Calculated properties

compound & space group & system & method & remark & result \\
\hline
potassium yttrium tetrafluoride(11$\bar{2}$0) surface & R$\bar{3}$m & 7.9 Å film & HSE06@PBE & - & calculated E$_g$ (direct) 8.500 eV \\
Zn$_2$PBr & P3m1 & - & PBEsol+D3(BJ) & without LO-TO splitting & ω$_{max}$(Γ) 373 cm-1 \\